DFT results

- hexagonal Ga2S3 [P61], Pb substituting for Ga (site 2 of 2), 1 in 12: GGA-PBEsol net spin moment of the cell 1 μB, largest spin moment on one atom 0.258 μB
- S2SeTeZn4 [I-4], point defect As_Se, 1/5 substitution: GAM net spin moment of the cell 0.997 μB, largest spin moment on one atom 0.227 μB
- Ba3O9SrTa2 [P-3m1], point defect Cs_Ba (12-fold site), Cs doping level: 11.1%: r²SCAN net spin moment of the cell 1 μB, largest spin moment on one atom 0.115 μB
- CaCl6Li2Mg [R3], point defect Sc_Ca, 1/4 substitution: r2SCAN+rVV10 net spin moment of the cell 1 μB, largest spin moment on one atom 0.724 μB
- CuSbTe [Pnma], point defect Mn_Cu, 1/8 substitution: GGA-PBEsol (remark: doubtful: the moment doesn't fit the electron count, so bands are partly filled on this k-mesh) net spin moment of the cell 4.213 μB, largest spin moment on one atom 3.752 μB
- rhombohedral perovskite AlBiO3, substitutional vanadium on the Bi site, 1/8 substitution: r2SCAN+rVV10 net spin moment of the cell 2 μB, largest spin moment on one atom 1.690 μB
- Ba2O9V3 [P2_1], point defect P_O (site 9 of 9), 1/18 substitution: r²SCAN net spin moment of the cell 1 μB, largest spin moment on one atom 0.755 μB
- CuH2K [C2/m], point defect V_H (q = 0) (site 1 of 2), 32-atom simulation cell: LDA (remark: doubtful) net spin moment of the cell 0.333 μB, largest spin moment on one atom 0.073 μB
- NiPt2Si3Ti3 [Imm2], point defect Ti_Pt (q = 0), 36-atom simulation cell: r2SCAN+rVV10 net spin moment of the cell 4 μB, largest spin moment on one atom 1.229 μB
- La3O6Sc [R-3], point defect V_Sc (q = 0) (site 2 of 2), 40-atom simulation cell: GGA-PBEsol net spin moment of the cell 3 μB, largest spin moment on one atom 0.143 μB
- ZnB2C8N8 (zinc tetracyanidoborate), point defect C_N (q = 0) (site 2 of 2) in a sheet, 19-atom simulation cell: PBEsol+U net spin moment of the cell 1 μB, largest spin moment on one atom 0.246 μB
- wurtzite cadmium monosulfide [P6_3mc], point defect Ni_Cd, 1/18 substitution: r2SCAN0 net spin moment of the cell 2 μB, largest spin moment on one atom 1.696 μB
- HgMgS2 [Cm], point defect Au_Mg (site 2 of 2), 1/8 substitution: r2SCAN+D3(BJ)-ATM net spin moment of the cell 1 μB, largest spin moment on one atom 0.263 μB
- CaLa2O6Zr [R3], point defect Ce_La (site 2 of 2), 1/6 substitution: r2SCAN+SOC net spin moment of the cell 0.988 μB, largest spin moment on one atom 0.958 μB, largest orbital moment on one atom, in size 0.173 μB
- Ga2GeNa2Se6 [Fdd2], point defect Al_Ge, 1/4 substitution: r2SCAN+rVV10 (remark: doubtful: the moment doesn't fit the electron count, so bands are partly filled on this k-mesh) net spin moment of the cell 0.722 μB, largest spin moment on one atom 0.104 μB
- BaZrO3 (barium zirconium oxide) [Imma], point defect Ta_Zr, 1/8 substitution: LDA (remark: doubtful) net spin moment of the cell 0.002 μB, largest spin moment on one atom 0.000 μB
- zinc-blende carborundum, point defect Nb_Si, 1/27 substitution: GGA-PBEsol (remark: doubtful) net spin moment of the cell 0.288 μB, largest spin moment on one atom 0.015 μB
- chalcopyrite silver selenogallate, point defect Fe_Ga, Fe doping level: 10%: GGA-PBEsol net spin moment of the cell 4.968 μB, largest spin moment on one atom 3.369 μB
- orthorhombic perovskite yttrium orthoscandate, point defect Ti_Sc, 1/8 substitution: r²SCAN net spin moment of the cell 1 μB, largest spin moment on one atom 0.701 μB
- CeH2P2O6, Ta substituting for Ce in a sheet, 1 in 4: GAM net spin moment of the cell 1 μB, largest spin moment on one atom 0.402 μB
- Al3As8Ga2In3 [P222], point defect Cd_In (site 2 of 3), 1/6 substitution: HSE (remark: doubtful) net spin moment of the cell 1 μB
- fergusonite YNbO4 [C2/c], Se substituting for Nb, 1 in 4: LDA net spin moment of the cell 1 μB, largest spin moment on one atom 0.170 μB
- gadolinium titanate pyrochlore, point defect Ba_Gd, 1/8 substitution: r²SCAN net spin moment of the cell 47.99 μB, largest spin moment on one atom 6.745 μB
- ZnSe (zinc monoselenide), point defect Ni_Zn, Ni doping level: 25%: r²SCAN net spin moment of the cell 2 μB, largest spin moment on one atom 1.310 μB